Calculated properties

When BaCdSb₂ (105) in No. 139 (terminated by Cd over Sb) is calculated with r²SCAN+rVV10, the work function is 3.14 eV.
When the (001) surface of RhSi in P21/c (ending in Rh over Si) is calculated with r2SCAN, the work function is 4.61 eV.